Computed values

IrCo2AgAl4 [R-3m, no. 166]; MACE-MPA-0 (machine-learned potential); E_f -0.5 eV atom⁻¹
Au2Al2C3 [R3m, no. 160]; PET-MAD-S 1.6 (machine-learned potential); E_f 0.8 eV atom⁻¹
C16H4Cl4P4 [P-1, no. 2]; rVV10; E_f 0.1 eV atom⁻¹
Ni2Te [Cmcm, no. 63]; MACE-MPA-0 (machine-learned potential) (remark: doubtful: it includes the strain energy of another functional's geometry); E_f -0.1 eV atom⁻¹
NaAgGa2Te4 [I-42m, no. 121]; MACE-MPA-0 (machine-learned potential); E_f -0.4 eV atom⁻¹
CuNi3Sn3 [Cm, no. 8]; r2SCAN; E_f -0.1 eV atom⁻¹
PdAuIn2 [P-3m1, no. 164]; TM; E_f -0.3 eV atom⁻¹
Cu2HgGeSeS2Te [Cm, no. 8]; PET-OMAD-S (machine-learned potential); E_f -0.2 eV atom⁻¹